{"compound": "rhombohedral potassium hexafluoroarsenate", "space_group": "R-3", "method": "LDA", "bulk modulus K [GPa]": 37}
{"compound": "monoclinic aluminum gallium arsenide AlGaAs2", "space_group": "Cm", "method": "PBEsol", "unit-cell edge length a [Å]": 14.91, "lattice parameter b [Å]": 4.015, "unit-cell parameter c [Å]": 9.579, "volumetric mass density [g/cc]": 4.451, "nearest-neighbor distance averaged over all atoms [Å]": 2.459}
{"compound": "orthorhombic ZrHfO3Se", "space_group": "Pmm2", "method": "vdW-DF-C09", "atomic volume [Å3/atom]": 15.5}
{"compound": "VS2", "system": "sheet, +1.5% uniaxial strain in its plane, at right angles to a shortest lattice vector", "method": "revPBE", "N(E) within ~0.2 eV of E_F [states/eV per atom]": 0.845, "energy difference ΔE with respect to the unstrained lattice [meV/atom]": 1.792, "uniaxial stress (tension positive) [N/m]": 1.226}